Computed values

NiS₂O₆F₂ [P-3] by Boltzmann equation in r2SCAN+U+rVV10 (remark: without scattering by spins) → lattice thermal conductivity along the least conductive direction at 300 K (BTE, r2SCAN+U) 0.92 W/(m K), κ_L,max/κ_L,min at 300 K from the r²SCAN+U phonon BTE 3.86, average κ_L at 300 K (r2SCAN+U+vdW) 2.7 W/(m K)
MnV₅Cl₁₂ [C2/m] by Boltzmann equation in r2SCAN+U+rVV10 (remark: without scattering by spins) → lattice thermal conductivity along the least conductive direction at 300 K (BTE, r2SCAN+U) 1.04 W/(m K), κ_L,max/κ_L,min at 300 K from the r²SCAN+U phonon BTE 11.68, average κ_L at 300 K (r2SCAN+U+vdW) 7.8 W/(m K)
Mg₃VO₄ [Pm-3m], temperature: 300 by Boltzmann equation in r2SCAN+U (remark: without scattering by spins) → lattice thermal conductivity along the least conductive direction at 300 K (BTE, r2SCAN+U) 44.74 W/(m K), κ_L,max/κ_L,min at 300 K from the r²SCAN+U phonon BTE 1.00
Co₂(TeO₃)Cl₂ [P2₁/m] by Boltzmann equation in r2SCAN+U+rVV10 (remark: without scattering by spins) → lattice thermal conductivity along the least conductive direction at 300 K (BTE, r2SCAN+U) 1.33 W/(m K), phonon thermal conductivity anisotropy factor at 300 K (most over least conductive direction, vdW-corrected r2SCAN+U) 2.7, r2SCAN+U BTE lattice thermal conductivity κ_lat at 300 K, averaged over x, y and z 2.76 W/(m K)
Lu₂Cu₆In₃GaO₁₂ [P-31m], temperature: 300, grain: 50 by Boltzmann equation in r2SCAN+U → lattice thermal conductivity along the least conductive direction at 300 K (BTE, r2SCAN+U) 8.62 W/(m K), κ_L,max/κ_L,min at 300 K from the r²SCAN+U phonon BTE 1.16, mean phonon Γ/ω at 300 K (r2SCAN+U BTE) 1.69 %, κ_C/(κ_P + κ_C) at T = 300 K (r2SCAN+U phonon BTE) 4.17 %, orientationally averaged lattice contribution to the thermal conductivity for a crystallite size of 50 nm at 300 K (DFT+U, r2SCAN functional) 4.3 W/(m K)